Calculated properties

Mo-Nb-W compound MoNb2W3 (space group P4/mmm) by DFT-HSE06 → mean atomic volume 16 A^3/atom
magnesium zinc cadmium sulfide Mg4ZnCdS6 (space group C2/m), at 10 GPa by DFT-HSE06 → calculated smallest valence-to-conduction band gap at the same k-point 2.808 eV
KTiF2BrCl (space group I4/mmm) by MS-PBEl (remark: doubtful: it includes the strain energy of another functional's geometry) → heat of formation -2.4 eV/atom
barium scandium bismuth oxide Ba2ScBiO6 (space group R-3), +2% biaxial strain in the (0001) plane by DFT-HSE06 (remark: doubtful) → energy difference ΔE with respect to the unstrained lattice 10.07 meV atom⁻¹, average in-plane stress (tensile positive) 5.387 GPa
Y-Co-Cu compound Y2Co2Cu (space group Immm) by DFT-PBEsol (remark: without LO-TO splitting) → highest optical phonon frequency at Γ 219 cm⁻¹
Mo2Sn2CGe3 (space group Pmm2) by AM05 → DOS within ~0.2 eV of EF 0.689 states/eV per atom
LiCsGeF6 (space group P312) by DFT-PBEsol → εs 6
hafnium tantalum niobium carbide HfTaNbC3 (space group P4mm) by PET-OMat-S (machine-learned potential) → mean atomic volume 12 A^3/atom